{"formula": "gas-phase reaction Y(OMe)3 + H2O → Y(OH)(OMe)2 + MeOH", "xc": "ωB97M-V//PBE0-D3(BJ)", "remark": "not checked against measurements; the saddle lies below the separated products; the reactants first form a complex; the barrier from the reactants' complex may be much higher", "one-step Gibbs activation energy at 298 K and 1 bar with respect to the free reactants [kJ/mol]": -34, "one-step Gibbs activation energy at 500 K and 1 bar with respect to the free reactants [kJ/mol]": -4, "one-step Gibbs activation energy at 700 K and 1 bar with respect to the free reactants [kJ/mol]": 25}